Within r2SCAN+rVV10, Rb3NpS4 (space group P2/c) is found to have a mean Bader basin volume (Rb) of 29.0 Å³, a mean Bader basin volume (Np) of 18.7 Å³ and a mean Bader basin volume (S) of 35.0 Å³.